Computed values

[PBEsol ΔSCF on r2SCAN+rVV10 geometries] fluorinated (1̄11) surface of monoclinic HfO₂ with 18.3 F atoms per nm², surface Hf atom (bonded to 4 O and 4 F; 2.4 Å below the adsorbate-free surface's top heavy atom; one of 3 alike) beside intact adsorbed SiMe3(NMe2), coverage 0.76 per nm² (remark: its lab check passed, but had no case like this; the surface is metastable, as it has a lower form; its calibration, in a metal, may not carry over; a bond of the surface opens; less sure for a transition metal in a compound): Hf 4f7/2 core ionization energy (relative to the vacuum level of the surface with no adsorbate, calibrated using one experimental peak) = 24.13 eV